Calculated properties

Within hybrid DFT (HSE06), SrIrIn4 (Pmma, orthorhombic) is found to have a density of states N(E) averaged over approximately EF ± 0.4 eV of 0.226 states/eV per atom.
Within DFT (LDA), Ga(Ge) in CuTiGe (I4/mmm, tetragonal) (1 out of 18) is found to have a density of states N(E) averaged over approximately EF ± 0.4 eV of 0.459 states/eV per atom.
HfZr4MoN6 (P3m1) was studied in DFT (r2SCAN), where its density of states N(E) averaged over approximately EF ± 0.4 eV equals 0.395 states/eV per atom.
Zr(Nb) in NbSe4 (C2/c, monoclinic) (1 out of 6) was studied in DFT (r2SCAN) (remark: doubtful: the cells may differ in a second way, such as a distortion that only some of them made, so their differences needn't come from the stated change), where its density of states N(E) averaged over approximately EF ± 0.4 eV equals 0.212 states/eV per atom.
A neutral Au vacancy (next to 3 In and 6 Mg) in MgAuIn (P-62m) (27-atom cell) was studied in DFT (PBEsol), where its density of states N(E) averaged over approximately EF ± 0.4 eV equals 0.323 states/eV per atom.
Cd(Al) in Ti6AlAs2 (P-62m, hexagonal) (16.7% Cd substitution) was studied in r²SCAN+D3(BJ)-ATM+SOC, where its density of states N(E) averaged over approximately EF ± 0.4 eV equals 0.578 states/eV per atom.
Ga(In) in PdNi4In (F-43m, cubic) (1 out of 4) was studied in HISS, where its density of states N(E) averaged over approximately EF ± 0.4 eV equals 0.523 states/eV per atom.
Within DFT (PBEsol), Sb(Sn) (10-fold site) in Pd2AgSn4 (R-3m, rhombohedral) (1 out of 16) is found to have a density of states N(E) averaged over approximately EF ± 0.4 eV of 0.381 states/eV per atom.